Computed values

compound; symmetry; method; result; observed
Ra2Sr4NiPdO10; C2/m; PBEsol; "crystallographic density D_x 7.002 g/cm3; ⟨d_NN⟩ 2.179 Å; a-axis lattice constant 7.106 Å; b-axis length 11.54 Å; length of lattice vector c 7.108 Å; conventional unit cell angle β 113.4 °"; -
Sc-Ti-Zn compound Sc4Ti2Zn7; R3m; PBEsol; "crystallographic density D_x 5.620 g/cm3; ⟨d_NN⟩ 2.695 Å; a-axis lattice constant 5.118 Å; length of lattice vector c 28.65 Å; mean Sc–neighbor distance (14 nearest neighbors) 3.049 Å; mean Ti–neighbor distance (14 nearest neighbors) 3.054 Å"; -
Al3GaS2Se4; P1; r2SCAN; "crystallographic density D_x 3.626 g/cm3; ⟨d_NN⟩ 2.284 Å; a-axis lattice constant 6.626 Å; b-axis length 6.627 Å; length of lattice vector c 6.757 Å; mean Ga–neighbor distance (4 nearest neighbors) 2.391 Å"; -
iron tin germanide (Fe13Sn2Ge); P4/mmm; r2SCAN; "crystallographic density D_x 8.352 g/cm3; ⟨d_NN⟩ 2.503 Å; a-axis lattice constant 5.862 Å; length of lattice vector c 5.994 Å; mean Ge–neighbor distance (8 nearest neighbors) 2.536 Å; mean Sn–neighbor distance (8 nearest neighbors) 2.628 Å"; -
Au4Ag2LiCd2; Cm; r2SCAN; "crystallographic density D_x 12.96 g/cm3; ⟨d_NN⟩ 2.825 Å; a-axis lattice constant 12.58 Å; b-axis length 4.083 Å; length of lattice vector c 6.521 Å; conventional unit cell angle β 109.0 °"; -
Pd-Ag-Au compound Pd4AgAu2; C2/c; r2SCAN; "crystallographic density D_x 13.75 g/cm3; ⟨d_NN⟩ 2.803 Å; a-axis lattice constant 4.893 Å; b-axis length 19.90 Å; length of lattice vector c 4.892 Å; conventional unit cell angle β 109.9 °"; -
ordered Ta0.75Nb0.25C; Pm-3m; PBEsol; "crystallographic density D_x 12.94 g/cm3; ⟨d_NN⟩ 2.222 Å; a-axis lattice constant 4.444 Å; mean Nb–neighbor distance (6 nearest neighbors) 2.222 Å; mean Ta–neighbor distance (6 nearest neighbors) 2.222 Å"; -
Cr-Fe-Al-Ga compound Cr2Fe4AlGa; P-4m2; r2SCAN; "crystallographic density D_x 6.975 g/cm3; ⟨d_NN⟩ 2.539 Å; mean Al–neighbor distance (8 nearest neighbors) 2.541 Å; mean Ga–neighbor distance (8 nearest neighbors) 2.540 Å"; -
Ba4Zn2AgAl; Pmm2; r2SCAN; "crystallographic density D_x 4.709 g/cm3; ⟨d_NN⟩ 3.039 Å; a-axis lattice constant 4.701 Å; b-axis length 5.255 Å; length of lattice vector c 11.63 Å; mean Zn–neighbor distance (2 nearest neighbors) 2.603 Å"; -
indium niobate; I41/a; r2SCAN; "crystallographic density D_x 6.519 g/cm3; ⟨d_NN⟩ 1.937 Å; a-axis lattice constant 5.063 Å; length of lattice vector c 10.80 Å; mean Nb–neighbor distance (4 nearest neighbors) 1.886 Å"; -
Sc12SbAsSe10; C2/m; r2SCAN; "crystallographic density D_x 5.050 g/cm3; ⟨d_NN⟩ 2.706 Å; a-axis lattice constant 12.92 Å; b-axis length 11.69 Å; length of lattice vector c 6.752 Å; conventional unit cell angle β 100.2 °"; -
BaCu2InSe3S; Cm; r2SCAN; "crystallographic density D_x 5.462 g/cm3; ⟨d_NN⟩ 2.552 Å; a-axis lattice constant 8.542 Å; b-axis length 9.624 Å; length of lattice vector c 6.396 Å; conventional unit cell angle β 131.5 °"; -
Y8P4TeSe3; Imm2; r2SCAN; "crystallographic density D_x 5.133 g/cm3; ⟨d_NN⟩ 2.830 Å; a-axis lattice constant 4.032 Å; b-axis length 27.58 Å; length of lattice vector c 6.979 Å; mean Te–neighbor distance (6 nearest neighbors) 3.090 Å"; -
potassium niobate; R-3; PBEsol; "crystallographic density D_x 3.979 g/cm3; ⟨d_NN⟩ 2.057 Å; a-axis lattice constant 5.438 Å; length of lattice vector c 17.60 Å; mean K–neighbor distance (6 nearest neighbors) 2.709 Å"; KNbO3 (Amm2): density 4.59 g/cm³ (298 K)
La-Pt-Zn-Cd compound La3Pt4ZnCd3; Cm; r2SCAN; "crystallographic density D_x 10.74 g/cm3; ⟨d_NN⟩ 2.795 Å; a-axis lattice constant 16.83 Å; b-axis length 4.166 Å; length of lattice vector c 7.957 Å; conventional unit cell angle β 117.6 °"; -
Sr4Nb3SbO14; Cm; r2SCAN; "crystallographic density D_x 5.249 g/cm3; ⟨d_NN⟩ 2.030 Å; a-axis lattice constant 27.24 Å; b-axis length 3.962 Å; length of lattice vector c 5.716 Å; conventional unit cell angle β 90.08 °"; -
zirconium titanium tin oxide (Zr2TiSnO8); C222; HSE06; "crystallographic density D_x 4.932 g/cm3; ⟨d_NN⟩ 2.001 Å; a-axis lattice constant 5.543 Å; b-axis length 10.44 Å; length of lattice vector c 5.549 Å; mean Ti–neighbor distance (6 nearest neighbors) 1.972 Å"; -
Zn2Mg2S3Se; Pmm2; PBEsol; "crystallographic density D_x 3.400 g/cm3; ⟨d_NN⟩ 2.380 Å; a-axis lattice constant 3.942 Å; b-axis length 7.848 Å; length of lattice vector c 5.597 Å; mean Mg–neighbor distance (4 nearest neighbors) 2.461 Å"; -
Ba2HgAsP; Cmc21; HSE06; "crystallographic density D_x 6.117 g/cm3; ⟨d_NN⟩ 2.902 Å; a-axis lattice constant 4.525 Å; b-axis length 17.19 Å; length of lattice vector c 8.111 Å; mean As–neighbor distance (2 nearest neighbors) 2.971 Å"; -
Ti4Pd2SiGe3; Amm2; r2SCAN; "crystallographic density D_x 6.983 g/cm3; ⟨d_NN⟩ 2.490 Å; a-axis lattice constant 3.780 Å; b-axis length 9.030 Å; length of lattice vector c 9.060 Å; mean Si–neighbor distance (9 nearest neighbors) 2.576 Å"; -
cesium chromium sulfide (Cs4CrS4); I-42m; HSE06; "crystallographic density D_x 3.499 g/cm3; ⟨d_NN⟩ 2.770 Å; a-axis lattice constant 7.037 Å; length of lattice vector c 13.64 Å; nearest-neighbor distance averaged over S atoms 2.203 Å"; -
magnesium tungstate; I41/a; r2SCAN; "crystallographic density D_x 6.906 g/cm3; ⟨d_NN⟩ 1.870 Å; a-axis lattice constant 4.933 Å; length of lattice vector c 10.76 Å; mean Mg–neighbor distance (8 nearest neighbors) 2.253 Å"; MgWO4 (P2/c): density 6.89 g/cm³
barium silver fluoride (BaAg2F12); P-4m2; HSE06+D3; "crystallographic density D_x 3.715 g/cm3; ⟨d_NN⟩ 1.939 Å; a-axis lattice constant 6.200 Å; length of lattice vector c 6.757 Å; mean Ag–neighbor distance (6 nearest neighbors) 1.881 Å"; -
HfZrTaTe2Se4; Cm; r2SCAN+D3(BJ); "crystallographic density D_x 7.162 g/cm3; ⟨d_NN⟩ 2.670 Å; a-axis lattice constant 14.48 Å; b-axis length 3.728 Å; length of lattice vector c 9.298 Å; conventional unit cell angle β 109.3 °"; -
Mg2SnGe2O8; C2/m; HSE06; "crystallographic density D_x 5.170 g/cm3; ⟨d_NN⟩ 1.934 Å; a-axis lattice constant 10.40 Å; b-axis length 5.756 Å; length of lattice vector c 5.056 Å; conventional unit cell angle β 110.8 °"; -
Cr-Co-Rh compound CrCo4Rh4; Cm; r2SCAN; "crystallographic density D_x 10.17 g/cm3; ⟨d_NN⟩ 2.566 Å; a-axis lattice constant 11.21 Å; b-axis length 3.624 Å; length of lattice vector c 7.893 Å; conventional unit cell angle β 134.6 °"; -
Ba3SiS2O3; R3m; HSE06; "crystallographic density D_x 4.305 g/cm3; ⟨d_NN⟩ 2.186 Å; a-axis lattice constant 8.286 Å; length of lattice vector c 10.75 Å; nearest-neighbor distance averaged over O atoms 1.641 Å; nearest-neighbor distance averaged over S atoms 2.581 Å"; -
Ba2Pt4AsP; F222; r2SCAN; "crystallographic density D_x 8.938 g/cm3; ⟨d_NN⟩ 2.609 Å; mean P–neighbor distance (4 nearest neighbors) 2.276 Å; mean As–neighbor distance (4 nearest neighbors) 2.441 Å"; -
Al3GaSb3As; R3m; r2SCAN; "crystallographic density D_x 4.434 g/cm3; ⟨d_NN⟩ 2.565 Å; a-axis lattice constant 8.554 Å; length of lattice vector c 10.48 Å; mean Sb–neighbor distance (4 nearest neighbors) 2.655 Å; mean As–neighbor distance (4 nearest neighbors) 2.518 Å"; -
Pb4Sn2Mg2Te3S5; P1; HSE06; "crystallographic density D_x 5.870 g/cm3; ⟨d_NN⟩ 2.680 Å; a-axis lattice constant 7.636 Å; b-axis length 8.650 Å; length of lattice vector c 8.716 Å; mean Te–neighbor distance (6 nearest neighbors) 3.157 Å"; -
magnesium zirconate; Pnma; HSE06; "crystallographic density D_x 4.771 g/cm3; ⟨d_NN⟩ 2.041 Å; a-axis lattice constant 5.466 Å; b-axis length 7.831 Å; length of lattice vector c 5.319 Å; mean Zr–neighbor distance (6 nearest neighbors) 2.094 Å"; -
Sr2ZnAsSb; Cmc21; PBEsol; "crystallographic density D_x 4.985 g/cm3; ⟨d_NN⟩ 2.761 Å; a-axis lattice constant 4.400 Å; b-axis length 18.32 Å; length of lattice vector c 7.230 Å; mean Sb–neighbor distance (2 nearest neighbors) 2.629 Å"; -